| Crystal | System | Method | Remark | log10 of the net rate per site in s⁻¹ at 150 °C, ignoring competing reactions | log10 of the net rate per site in s⁻¹ at 250 °C, ignoring competing reactions | log10 of the net rate per site in s⁻¹ at 350 °C, ignoring competing reactions |
|---|---|---|---|---|---|---|
| non-crystalline SiO2 with 4.1 surface OH groups per square nanometer | reaction O-[C4H12NSi]* + HfCp2Me2 → O-Hf(C5H5)2Me* + [C4H12NSi]Me (HfCp2Me2 = bis(cyclopentadienyl)dimethylhafnium) at a full inhibitor layer of bis(dimethylamino)dimethylsilane (bound by SiMe2(NMe2)2 + H* → SiC4H12N* + C2H7N; 2.1 per nm²), 10 Pa gas pressure, 1.45 nm² cell | transition-state theory on optB88-vdW//r2SCAN+rVV10 | not checked against measurements; a higher saddle may lie on the way; from a constrained structure, not a true saddle; one patch of a glass that a learned potential made; the slab has a lower form; with estimated vibrations | -24.8 | -20.5 | -17.6 |